Calculated properties

crystal	system	theory	remark	result
clean (110) facet of W	inhibitor layer of CF3C2H4SH (bound by CF3C2H4SH → C3H4SF3* + ½ H2), A = 1.48 nm² per cell	rev-vdW-DF2//r²SCAN+rVV10	r2SCAN+rVV10 missed its lab check on layers' densities and losses; its electronic state is in doubt	reaction energy per added molecule (from 4 to 4.7 per nm²) -2.06 eV; reaction energy per added molecule (from 4.7 to 5.4 per nm²) -1.26 eV; reaction energy per added molecule (from 5.4 to 6.1 per nm²) -1.43 eV; reaction energy per added molecule (from 6.1 to 6.7 per nm²) 3.27 eV
clean (0001) facet of α-phase Al₂O₃	ordered monolayer of the sulfonic acid C6H6O3S (R-SO3H → RSO3* + H*, R = phenyl, H* on a surface anion)	BEEF-vdW on rev-vdW-DF2 geometries	not checked against measurements; a small difference, which magnifies errors	reaction energy per added molecule (on going from 2.56 to 3.41 per nm², negative if favourable) -3.2 eV
bare monoclinic HfO2(001)	ordered monolayer of the carboxylic acid C13H26O2 (R-COOH → RCOO* + H*, R = dodecyl, H* on a surface anion)	BEEF-vdW on rev-vdW-DF2 geometries	not checked against measurements; a small difference, which magnifies errors; at one density or more, includes a rearrangement of the surface	reaction energy per added molecule (on going from 2.53 to 3.79 per nm², negative if favourable) -1.8 eV
clean Ru(0001) single-crystal surface	ordered monolayer of the sulfonic acid C12H26O3S (R-SO3H → RSO3* + ½ H2, R = dodecyl)	optB88-vdW on rev-vdW-DF2 geometries	not checked against measurements; a small difference, which magnifies errors	reaction energy per added molecule (on going from 3.17 to 3.97 per nm², negative if favourable) -3.6 eV; reaction energy per added molecule (on going from 3.97 to 4.54 per nm², negative if favourable) -3.6 eV
α-quartz SiO2(0001) with 9.7 geminal silanols per nm²	ordered monolayer of the silanetriol C11H26O3Si (O-H* + R-Si(OH)3 → O-Si(OH)2R* + H2O, R = undecyl)	BEEF-vdW on rev-vdW-DF2 geometries	not checked against measurements; the silanes aren't cross-linked; a small difference, which magnifies errors; at one density or more, includes a rearrangement of the surface	reaction energy per added molecule (on going from 3.25 to 4.87 per nm², negative if favourable) -0.1 eV
clean Cu(100) single-crystal surface	ordered monolayer of the thiol C11H24OS (R-SH → RS* + ½ H2, R = 11-hydroxyundecyl)	BEEF-vdW on rev-vdW-DF2 geometries	not checked against measurements; without the metal adatoms that real thiolates bind; a small difference, which magnifies errors	reaction energy per added molecule (on going from 3.94 to 4.51 per nm², negative if favourable) -2.3 eV; reaction energy per added molecule (on going from 4.51 to 5.26 per nm², negative if favourable) -0.9 eV